## CaAuAl4Ge2 [R-3m, no. 166]
DFT-PBEsol results
ΔEf: -0.43 eV atom⁻¹

## WMoCo8Al2 [P3m1, no. 156]
DFT-PBEsol results
electronic density of states near the Fermi level (within about 0.4 eV): 1.365 states/eV per atom
electron spin polarization in an energy window around EF: -4.66 %
largest local spin magnetic moment μ_spin: 0.544 Bohr magnetons